Simulation summary

Mg2SnTe4 (I-42m)
functional: optPBE-vdW
elastic constant C13: 19.46 GPa
elastic constant C33: 31.63 GPa
elastic constant C44: 16.82 GPa
νH: 0.289
longitudinal wave velocity of the polycrystalline aggregate: 2.805 km s⁻¹
transverse acoustic velocity vT in polycrystalline form: 1.528 km s⁻¹

MoFe2Ni5 (I4/mmm)
functional: GGA-PBEsol
remark: doubtful
elastic constant C13: 182.3 GPa
elastic constant C33: 340.1 GPa
elastic constant C44: 146.7 GPa
maximum spin magnetic moment on a single atom: 2.246 μ_B
νH: 0.306
longitudinal wave velocity of the polycrystalline aggregate: 6.257 km s⁻¹

Nb2WAl (P4/mmm)
functional: GGA-PBEsol
elastic constant C13: 150.9 GPa
elastic constant C33: 255.5 GPa
elastic constant C44: 94.36 GPa
νH: 0.323
longitudinal wave velocity of the polycrystalline aggregate: 5.450 km s⁻¹
transverse acoustic velocity vT in polycrystalline form: 2.788 km s⁻¹

In2O6BrCl (R3m)
functional: GGA-PBEsol
elastic constant C13: 10.64 GPa
elastic constant C33: 15.75 GPa
elastic constant C44: 7.23 GPa
νH: 0.289
longitudinal wave velocity of the polycrystalline aggregate: 2.608 km s⁻¹
transverse acoustic velocity vT in polycrystalline form: 1.422 km s⁻¹

CaMnIrGe2 (I-4m2)
functional: DFT-LDA
elastic constant C13: 93.05 GPa
elastic constant C33: 194.7 GPa
elastic constant C44: 62.55 GPa
maximum spin magnetic moment on a single atom: 2.440 μ_B
magnetocrystalline anisotropy energy (positive for an easy axis): 0.298 meV atom⁻¹
Ku: 2.865 MJ/m³

MgScAg2 (P4/mmm), at the lattice parameters of MgYAg2
functional: GGA-PBEsol
elastic constant C13: 37.08 GPa
elastic constant C33: 66.68 GPa
elastic constant C44: 31.62 GPa
νH: 0.281
longitudinal wave velocity of the polycrystalline aggregate: 3.664 km s⁻¹
transverse acoustic velocity vT in polycrystalline form: 2.023 km s⁻¹

Fe5Co2Ni (R3m)
functional: GGA-PBEsol
elastic constant C13: 112.0 GPa
elastic constant C33: 411.4 GPa
elastic constant C44: 79.73 GPa
maximum spin magnetic moment on a single atom: 2.633 μ_B
νH: 0.311
longitudinal wave velocity of the polycrystalline aggregate: 6.240 km s⁻¹

WRuNi2 (I4/mmm)
functional: GGA-PBEsol
elastic constant C13: 218.1 GPa
elastic constant C33: 398.1 GPa
elastic constant C44: 172.4 GPa
νH: 0.313
longitudinal wave velocity of the polycrystalline aggregate: 5.824 km s⁻¹
transverse acoustic velocity vT in polycrystalline form: 3.038 km s⁻¹

HfCr4In3 (P4/mmm)
functional: GGA-PBEsol
elastic constant C13: 87.95 GPa
elastic constant C33: 153.3 GPa
elastic constant C44: 87.95 GPa
maximum spin magnetic moment on a single atom: 2.894 μ_B
νH: 0.289
longitudinal wave velocity of the polycrystalline aggregate: 4.490 km s⁻¹

Ta2CrRu (P4/mmm)
functional: r²SCAN
elastic constant C13: 146.2 GPa
elastic constant C33: 474.4 GPa
elastic constant C44: 83.33 GPa
νH: 0.311
longitudinal wave velocity of the polycrystalline aggregate: 5.359 km s⁻¹
transverse acoustic velocity vT in polycrystalline form: 2.808 km s⁻¹

MnAu5Sb (P4/mmm)
functional: r²SCAN
elastic constant C13: 100.5 GPa
elastic constant C33: 137.1 GPa
elastic constant C44: 28.19 GPa
maximum spin magnetic moment on a single atom: 4.480 μ_B
atomic orbital magnetic moment (most magnetic element): -0.008 μ_B
νH: 0.404

CuGaSiTe4 (I-4)
functional: r²SCAN
elastic constant C13: 30.75 GPa
elastic constant C33: 55.93 GPa
elastic constant C44: 32.34 GPa
νH: 0.250
longitudinal wave velocity of the polycrystalline aggregate: 3.499 km s⁻¹
transverse acoustic velocity vT in polycrystalline form: 2.020 km s⁻¹

Pb3CdSe4 (R-3m)
functional: GGA-PBEsol
elastic constant C13: 45.76 GPa
elastic constant C33: 80.62 GPa
elastic constant C44: 31.86 GPa
νH: 0.319
longitudinal wave velocity of the polycrystalline aggregate: 3.318 km s⁻¹
transverse acoustic velocity vT in polycrystalline form: 1.711 km s⁻¹

HfSeHBr (R3m)
functional: DFT-LDA
elastic constant C13: 13.19 GPa
elastic constant C33: 54.41 GPa
elastic constant C44: 14.45 GPa
νH: 0.238

MnTiSb2 (P-3m1)
functional: HSE
elastic constant C13: 48.67 GPa
elastic constant C33: 108.7 GPa
elastic constant C44: 64.23 GPa
maximum spin magnetic moment on a single atom: 4.354 μ_B
νH: 0.247
longitudinal wave velocity of the polycrystalline aggregate: 4.404 km s⁻¹

MgCu2HfTe4 (I-42m)
functional: GGA-PBEsol
elastic constant C13: 44.90 GPa
elastic constant C33: 67.43 GPa
elastic constant C44: 10.50 GPa
νH: 0.399
longitudinal wave velocity of the polycrystalline aggregate: 3.326 km s⁻¹
transverse acoustic velocity vT in polycrystalline form: 1.361 km s⁻¹

LaTiNbO6 (P-31c)
functional: HSE
elastic constant C13: 96.13 GPa
elastic constant C33: 179.7 GPa
elastic constant C44: 54.59 GPa
νH: 0.327
longitudinal wave velocity of the polycrystalline aggregate: 6.689 km s⁻¹
transverse acoustic velocity vT in polycrystalline form: 3.390 km s⁻¹

MnFe2In3 (P4/mmm)
functional: r²SCAN
remark: not the ground state; doubtful: it relaxed to a cell whose proportions differ from the given one's by over 8%
elastic constant C13: 48.34 GPa
elastic constant C33: 126.3 GPa
elastic constant C44: 46.05 GPa
maximum spin magnetic moment on a single atom: 3.789 μ_B
atomic orbital magnetic moment (most magnetic element): 0.009 μ_B
νH: 0.277

Sn2HfO4 (P42/mbc)
functional: r²SCAN
elastic constant C13: 33.19 GPa
elastic constant C33: 182.0 GPa
elastic constant C44: 26.33 GPa
νH: 0.356

Sr2CdZnO2Se2 (P3m1), on the lattice of Sr2CdZnO2S2
functional: GGA-PBEsol
elastic constant C13: 62.92 GPa
elastic constant C33: 97.35 GPa
elastic constant C44: 32.62 GPa
νH: 0.347
longitudinal wave velocity of the polycrystalline aggregate: 4.606 km s⁻¹
transverse acoustic velocity vT in polycrystalline form: 2.231 km s⁻¹

CaZnSi (P-6m2)
functional: GGA-PBEsol
elastic constant C13: 29.92 GPa
elastic constant C33: 69.82 GPa
elastic constant C44: 33.62 GPa
νH: 0.220
longitudinal wave velocity of the polycrystalline aggregate: 5.653 km s⁻¹
transverse acoustic velocity vT in polycrystalline form: 3.388 km s⁻¹

Al2PAs (P4/mmm)
functional: GGA-PBEsol
elastic constant C13: 50.03 GPa
elastic constant C33: 195.5 GPa
elastic constant C44: 35.77 GPa
νH: 0.287
longitudinal wave velocity of the polycrystalline aggregate: 6.498 km s⁻¹
transverse acoustic velocity vT in polycrystalline form: 3.553 km s⁻¹

ordered Cd0.8Mg0.2S (I-4m2)
functional: r²SCAN
elastic constant C13: 54.79 GPa
elastic constant C33: 72.94 GPa
elastic constant C44: 26.85 GPa
νH: 0.367
longitudinal wave velocity of the polycrystalline aggregate: 4.478 km s⁻¹
transverse acoustic velocity vT in polycrystalline form: 2.051 km s⁻¹

SrMnGa (P4/nmm)
functional: GGA-PBEsol
elastic constant C13: 26.13 GPa
elastic constant C33: 42.79 GPa
elastic constant C44: 25.89 GPa
maximum spin magnetic moment on a single atom: 3.157 μ_B
magnetocrystalline anisotropy energy (positive for an easy axis): 0.134 meV atom⁻¹
Ku: 0.919 MJ/m³